formula  theory  nearest-neighbor W distance at the lowest-energy site [Å]  height above the topmost atom of the clean surface at the most stable adsorption site [Å]  Bader charge at the lowest-energy site [e]  magnitude of the adatom's Hirshfeld magnetic moment (spin only) at the lowest-energy site [Bohr magnetons]
lone P ad-atom on W(110)  r2SCAN+rVV10  2.38  1.71  -0.84  0.00